{"formula": "Mn2GaS4", "sg": "Fd-3m", "xc": "r2SCAN meta-GGA", "maximum on-site magnetic moment [μB]": 4.10, "μ0M [T]": 0.79, "magnitude of the spin polarization at the Fermi level [%]": 93, "E(lowest non-FM order) − E(FM) [meV per magnetic atom]": 25}
{"formula": "NbRh2Zn", "sg": "I4/mmm", "xc": "r2SCAN meta-GGA", "calculated electronic band gap [eV]": 0.00}
{"formula": "LiCaCuF6", "sg": "R-3", "xc": "r2SCAN meta-GGA", "net spin moment [μB/atom]": 0.00}
{"formula": "Cd3As2", "sg": "P42/nmc", "xc": "r2SCAN+rVV10", "ρ [g/cm^3]": 6.37, "formation energy ΔEcp relative to the most competing phases [meV per atom]": 17, "atomization energy per atom [eV/atom]": 2.16, "density of states at the Fermi level [per eV per atom]": 0.00, "experimental value": "Cd3As2 (I41/acd): density = 6.21 g/cm³ (300 K)"}
{"formula": "Ca(N3)2", "sg": "Fddd", "xc": "r2SCAN+rVV10", "ρ [g/cm^3]": 2.28, "formation energy ΔEcp relative to the most competing phases [meV per atom]": 65, "atomization energy per atom [eV/atom]": 4.69, "experimental value": "density = 2.2 g/cm³"}
{"formula": "Ir2In5", "sg": "I4/mmm", "xc": "r2SCAN meta-GGA", "net spin moment [μB/atom]": 0.00}
{"formula": "LaInSe2", "sg": "Amm2", "xc": "HSEsol", "calculated electronic band gap [eV]": 0.26}
{"formula": "YCoC", "sg": "P42/mmc", "xc": "r2SCAN meta-GGA", "ρ [g/cm^3]": 5.79, "formation energy ΔEcp relative to the most competing phases [meV per atom]": -43, "atomization energy per atom [eV/atom]": 5.86, "density of states at the Fermi level [per eV per atom]": 0.24}
{"formula": "CeAlSi", "sg": "I41md", "xc": "r2SCAN meta-GGA", "volume [Å3/atom]": 22.0}
{"formula": "MgZnSn", "sg": "F-43m", "xc": "r2SCAN meta-GGA", "net spin moment [μB/atom]": 0.00}
{"formula": "SrPd2Pb2", "sg": "C2/m", "xc": "r2SCAN meta-GGA", "net spin moment [μB/atom]": 0.00}
{"formula": "MnRuOs3", "sg": "Cmcm", "xc": "r2SCAN meta-GGA", "ρ [g/cm^3]": 17.58, "formation energy ΔEcp relative to the most competing phases [meV per atom]": 24, "atomization energy per atom [eV/atom]": 6.80, "density of states at the Fermi level [per eV per atom]": 0.67}
{"formula": "FeCr(BO3)2", "sg": "R-3", "xc": "DFT (PBE)", "calculated electronic band gap [eV]": 0.19}
{"formula": "ordered Ba0.5Ca0.5B2O4", "sg": "P2", "xc": "r2SCAN meta-GGA", "ρ [g/cm^3]": 3.31, "formation energy ΔEcp relative to the most competing phases [meV per atom]": 40, "atomization energy per atom [eV/atom]": 6.57}
{"formula": "Rb2Pb3O7", "sg": "C2/m", "xc": "r2SCAN meta-GGA", "electronic contribution to the dielectric constant from r2SCAN": 5.20}
{"formula": "CuMn2O4", "sg": "Imma", "xc": "r2SCAN meta-GGA", "formation enthalpy [eV/atom]": -1.72}
{"formula": "AgCoF5", "sg": "C2/c", "xc": "r2SCAN meta-GGA", "calculated electronic band gap [eV]": 0.62}
{"formula": "LiLuSi", "sg": "P-62m", "case": "no spin", "xc": "r2SCAN meta-GGA", "ρ [g/cm^3]": 6.23, "atomization energy per atom [eV/atom]": 4.15, "density of states at the Fermi level [per eV per atom]": 0.07}
{"formula": "K3Mn2O8", "sg": "R-3m", "xc": "r2SCAN meta-GGA", "remark": "the magnetic order is undecided", "net spin moment [μB/atom]": 0.08}
{"formula": "Pb2PtI6", "sg": "C2/m", "xc": "r2SCAN+rVV10", "volume [Å3/atom]": 37.5}
{"formula": "TaNbTe", "sg": "P4/nmm", "xc": "DFT (PBE)", "calculated electronic band gap [eV]": 0.00}
{"formula": "KAuTe", "sg": "P63/mmc", "xc": "rev-vdW-DF2", "calculated electronic band gap [eV]": 0.00}
{"formula": "Li2BiFe3O8", "sg": "P4332", "case": "compare: mixture", "xc": "DFT (PBEsol)", "V_PBEsol [Å3/atom]": 10.53, "PBEsol formation enthalpy ΔHf at 0 K [eV/atom]": -1.428, "maximum atomic moment m_max at the PBEsol level [μB]": 2.73}
{"formula": "ThRhGe", "sg": "I41md", "xc": "r2SCAN meta-GGA", "volume [Å3/atom]": 21.5}